Calculated properties

According to r2SCAN+rVV10, AgCd₂CsP₂ in C2/m has a net magnetization of 0.00 μ_B/atom.

At the r2SCAN+rVV10 level, AuBiSe₂ in R-3m shows an E_f of -0.14 eV/atom.

According to DFT-r2SCAN, LiPd₂Si in Fm-3m has a ρ of 8.00 g cm⁻³, a formation energy ΔEcp relative to the most competing phases of -28 meV atom⁻¹, a cohesive energy per atom of 4.29 eV/atom and a Fermi-level density of states of 0.38 per eV per atom.

At the r2SCAN+rVV10 level, CuPdRbSe₅ in P2₁/m shows a calculated E_gap of 1.12 eV.

At the r2SCAN+rVV10 level, Sr4Ni11O25 in P-1 shows an average volume per atom of 12.1 Å³/atom.

According to r2SCAN+rVV10, AgBiSe₄Sn₂ in R-3m has an average volume per atom of 25.9 Å³/atom.

At the DFT-r2SCAN level, BeCrN₂ in R3m shows an E_f of -0.77 eV/atom.

At the DFT-HSE06 level, GaO₂Tl in R32 shows a calculated E_gap of 3.44 eV.

At the PBEsol+DMFT at 600 K with a fixed double counting, paramagnetic level, Be₅Mn₉Si₁₃ in I4mm (double counting: fixed, kelvin: 600) shows a DMFT electronic specific heat coefficient per formula unit of 28.8 mJ/(mol K²).

According to r2SCAN+U, CrFeO₇P in P1 has a maximum local moment m_max of 3.97 μ_B, a net magnetization of 0.00 T and an energy change from FM to the most stable non-FM ordering of -13 meV per magnetic atom.

At the r2SCAN+U level, NiAlO2(OH) in Cmc21 shows an E_f of -2.02 eV/atom.

According to DFT-r2SCAN, murdochite-type Mg₆MnO₈ has an E_f of -2.82 eV/atom.

At the DFT-HSE06 level, yavapaiite-type BaGeO₈P₂ shows an E_f of -2.46 eV/atom.

At the DFT-r2SCAN level, HfMn₃Rh₄ in R-3m shows a net magnetization of 1.69 μ_B/atom.

At the G0W0 with spin-orbit coupling level, AlBaOSb in P6₃mc shows a calculated E_gap of 2.34 eV.

At the r2SCAN+rVV10 level, KMgBr3 in Pm-3m shows an E_f of -1.78 eV/atom.

According to r2SCAN+rVV10, HO₅PZn₂ in Pnnm has a net magnetization of 0.00 μ_B/atom.

According to DFT-HSE06, Rb2BaMgBr6 in Fm-3m has a calculated E_gap of 5.04 eV.

At the DFT-PBE level, double perovskite Gd₂O₆TiZn shows a net magnetization of 0.00 μ_B/atom.

At the DFT-HSE06 level, BeBiLiO₃ in P-1 shows a calculated E_gap of 3.96 eV.

At the DFT-r2SCAN level, LiScZrO4 in P4322 shows a net magnetization of 0.00 μ_B/atom.

According to DFT-r2SCAN, NiCrO3 in R-3 has a ρ of 5.62 g cm⁻³.

According to DFT-PBE, CoLa₂O₆Sn in P2₁/c has a net magnetization of 0.00 μ_B/atom.

According to DFT-r2SCAN, BeCN₂ in Pna2₁ has a ρ of 3.32 g cm⁻³, a formation energy ΔEcp relative to the most competing phases of 127 meV atom⁻¹ and a cohesive energy per atom of 5.72 eV/atom.